Computed values

formula	case	method	remark	log10 of the net rate per site in s⁻¹, ignoring competing reactions (150 °C)	log10 of the net rate per site in s⁻¹, ignoring competing reactions (250 °C)	log10 of the net rate per site in s⁻¹, ignoring competing reactions (350 °C)	log10 of the net rate per site in s⁻¹, ignoring competing reactions (450 °C)
amorphous Si3N4 with surface densities of 4.3 NH2 and 4.3 NH per nm²	reaction NH2* + ethanedithiol → C2H5S2* + NH3 (ethanedithiol = 1,2-ethanedithiol), 1.16 nm² supercell, gas pressure 10 Pa	transition-state theory on optB88-vdW//r2SCAN+rVV10	r2SCAN+rVV10 missed its lab check on sticking probabilities; a higher saddle may lie on the way; its edge-sharing tetrahedra may be unusually reactive; one patch of a glass that a learned potential made; the saddle covers only part of the step; the slab has a lower form	-3.2	-2.9	-2.6	-2.4